Computed values

NaGaH3 (P21/c)
functional: DFT-r2SCAN
reaction energy for H2 evolution: 0.19 eV per molecule
first-stage gravimetric H2 release capacity: 1.05 %

Ba2FeH6 (Fm-3m)
functional: DFT-r2SCAN
reaction energy for H2 evolution: 1.07 eV per molecule
first-stage gravimetric H2 release capacity: 0.60 %